DFT results

formula & symmetry & case & theory & remark & specific surface energy [J/m^2] \\
\hline
Au4CuGa2 & Pbam & (110) surface, 10.9 Å film & BEEF-vdW & doubtful: it includes the strain energy of another functional's geometry & 0.69 \\
tetragonal SnPt$_{4}$(101) slab & I4/m & 10.2 Å thick & MS0 & doubtful: it includes the strain energy of another functional's geometry & 1.55 \\
tetragonal Bi$_{3}$InTe$_{4}$(100) slab & I4/mmm & 16.0 Å thick & GGA-PBEsol & - & 0.26 \\
orthorhombic Ga$_{6}$Co$_{5}$Fe(001) slab & Immm & 12.0 Å thick & r²SCAN & - & 1.83 \\
rhombohedral In$_{4}$HgAs$_{4}$Se(11-20) slab & R3m & 8.6 Å thick & PET-OMAD-S (machine-learned potential) & - & 0.45 \\
cubic In$_{2}$Sc$_{6}$N(111) slab & Fm-3m & 10.3 Å thick & r²SCAN & - & 1.29 \\
orthorhombic Zn$_{8}$Ag$_{2}$Ir(010) slab & Immm & 10.1 Å thick & r²SCAN & - & 1.09 \\
ilmenite-type TiNiO$_{3}$(11-20) slab & - & 5.0 Å thick & r²SCAN+rVV10 & not the ground state; doubtful: it includes the strain energy of another functional's geometry & 1.74 \\
tetragonal Ga$_{2}$Ir$_{4}$SrGe$_{4}$(001) slab & I-42m & 4.5 Å thick & r²SCAN+SOC & doubtful: it includes the strain energy of another functional's geometry & 1.66 \\
monoclinic Al$_{5}$Ni$_{3}$Pt$_{2}$(110) slab & P2/m & 5.4 Å thick & r²SCAN & - & 1.91 \\
monoclinic Ga$_{2}$Ge$_{2}$O$_{7}$(010) slab & C2/m & 4.3 Å thick & r²SCAN & - & 1.30 \\
rhombohedral RhMg$_{2}$Sr(11-20) slab & R3m & 9.2 Å thick & PET-MAD-S 1.6 (machine-learned potential) & - & 0.79 \\
MgAgAs-type SnAuTm(110) slab & - & 4.7 Å thick & LDA+U & doubtful: it includes the strain energy of another functional's geometry & 0.27 \\
tetragonal Pt$_{4}$Fe(110) slab & I4/m & 8.7 Å thick & MEAM (force field) & - & 2.66 \\
hexagonal In$_{3}$AuNi$_{2}$Y$_{3}$(10-10) slab & P-62m & 19.5 Å thick & HISS & doubtful: it includes the strain energy of another functional's geometry & 1.41 \\
MoMn2Ga & P4/mmm & (110) surface, 4.2 Å film & WC & doubtful: it includes the strain energy of another functional's geometry & 2.02 \\
rhombohedral Ni$_{9}$W$_{4}$(10-11) slab & R-3m & 11.8 Å thick & r²SCAN+rVV10 & doubtful: it includes the strain energy of another functional's geometry & 3.16 \\
monoclinic BiSr$_{4}$Br$_{5}$(100) slab & C2/m & 9.2 Å thick & HISS+SOC & doubtful: it includes the strain energy of another functional's geometry & 0.15 \\
Ir3InAl2 & P4/mmm & (110) surface, 8.4 Å film & r²SCAN+rVV10 & doubtful: it includes the strain energy of another functional's geometry & 2.31 \\
PdAuAg4 & C2/m & (100) surface, 17.0 Å film & EAM (force field) & - & 1.07 \\
rhombohedral InCu$_{2}$Ag$_{2}$(11-20) slab & R-3m & 10.1 Å thick & r²SCAN+D4 & doubtful: it includes the strain energy of another functional's geometry & 0.81 \\
HfTiCu & I4mm & (110) surface, 8.6 Å film & AM05 & doubtful: it includes the strain energy of another functional's geometry & 2.31 \\
tetragonal CuSr$_{2}$(101) slab & I4/mmm & 11.0 Å thick & HSE & doubtful: it includes the strain energy of another functional's geometry & 0.52 \\
tetragonal Pb$_{2}$CsF$_{5}$(100) slab & I4/mmm & 7.1 Å thick & HSE & doubtful: the cell's symmetry or starting geometry may have kept it from a lower structure & 0.31 \\
tetragonal Au$_{3}$V(100) slab & P4/nmm & 6.2 Å thick & r²SCAN+SOC & doubtful: it includes the strain energy of another functional's geometry & 1.27 \\
rhombohedral AgYOSe(11-20) slab & R-3m & 3.9 Å thick & HSE & - & 0.51 \\
monoclinic Au$_{3}$Pd$_{2}$Ca$_{2}$(001) slab & C2/m & 12.8 Å thick & vdW-DF3-opt1 & doubtful: it includes the strain energy of another functional's geometry & 1.28 \\
rhombohedral PdCo$_{3}$Ti$_{4}$(11-20) slab & R-3m & 4.2 Å thick & GGA-PBEsol & - & 1.79 \\
orthorhombic Pt$_{5}$W(010) slab & Cmmm & 5.9 Å thick & r²SCAN & - & 1.80 \\
hexagonal Sn$_{2}$Al$_{3}$PtCa$_{3}$(10-10) slab & P-62m & 6.3 Å thick & r²SCAN & - & 0.95 \\
monoclinic Ni$_{3}$PtSi$_{4}$(010) slab & P2$_{1}$/m & 5.1 Å thick & GGA-PBEsol & - & 1.96 \\
cubic AlNi$_{2}$Mg(110) slab & Fm-3m & 6.2 Å thick & mBEEF & doubtful: it includes the strain energy of another functional's geometry & 1.57 \\